ordered InSe0.5S0.5 (Pmn2_1, #31) was studied in PET-OMat-S (machine-learned potential), where its volume equals 27.9 Å³/atom.
Within HSE06@PBE, Ca2O4Sn (Pbam, #55) is found to have a calculated band gap of 4.28 eV. Experimentally, it has a band gap of 5.05 eV.
Within r2SCAN+D3(BJ), Cl replacing S (next to 3 Mo) in MoS2Te2Ti (P3m1, #156) (1 out of 8) is found to have a density of states within about 0.4 eV of the Fermi level of 0.506 states/eV per atom.
A neutral O vacancy (4-fold site) in YNiO3 (Pnma) (40-atom cell) was studied in PBE (remark: doubtful), where its net spin moment of the cell equals 8 μB.